Computed values

Ba8PdAu2Zn (P2/m) by r2SCAN meta-GGA -> V/N 49 Å³ per atom
RbFe3P3O8F6 (C2/c) by r²SCAN+U -> V/N 14 Å³ per atom
NbRh4Pt4 (I4/mmm) by r2SCAN meta-GGA -> V/N 15 Å³ per atom
K2CeCdS4 (P2/m) by r²SCAN+rVV10 -> V/N 25 Å³ per atom
RbTl3Mn2Cl9 (P-3m1) by r²SCAN+U+rVV10 -> V/N 30 Å³ per atom
CsNaTcI6 (P312) by r²SCAN+rVV10 -> V/N 47 Å³ per atom
BaRhSiN (P4/nmm) by r2SCAN meta-GGA -> V/N 18 Å³ per atom
RbHgPuCl6 (P-31c) by r²SCAN+U -> V/N 34 Å³ per atom
NiIn6 (P4/mmm) by r2SCAN meta-GGA -> V/N 23 Å³ per atom
Rh2NbGa (P4/mmm) by r2SCAN meta-GGA -> V/N 15 Å³ per atom
CaPH (P21/m) by r2SCAN meta-GGA -> V/N 18 Å³ per atom
CoPt2Zn (Pmmm) by r2SCAN meta-GGA -> V/N 14 Å³ per atom
Ni3AgSi6 (R-3m) by r2SCAN meta-GGA -> V/N 14 Å³ per atom
V3SBr7 (Cm) by r²SCAN+U+rVV10 -> V/N 25 Å³ per atom
Ni8Si2P (C2/m) by r2SCAN meta-GGA -> V/N 11 Å³ per atom
V12Ge3Sb (Pmmm) by r2SCAN meta-GGA -> V/N 14 Å³ per atom
Sc3RuRh2Si3 (Amm2) by r2SCAN meta-GGA -> V/N 16 Å³ per atom
LiTlCdO3 (P2_1/m) by r2SCAN meta-GGA -> V/N 12 Å³ per atom
CuMnCl5 (C2/c) by r²SCAN+U+rVV10 -> V/N 23 Å³ per atom
Sc6Zr2Ti (P4_2/mnm) by r2SCAN meta-GGA -> V/N 24 Å³ per atom
TmFe4Ge2 (P4_2/mnm) by r2SCAN meta-GGA -> V/N 15 Å³ per atom
Rb4Ac3BiS8 (R-3m) by r²SCAN+rVV10 -> V/N 31 Å³ per atom
SmCoSi2 (Cmcm) by r2SCAN meta-GGA -> V/N 17 Å³ per atom
Ba2ScAlS5 (Cmc2_1) by r²SCAN+rVV10 -> V/N 25 Å³ per atom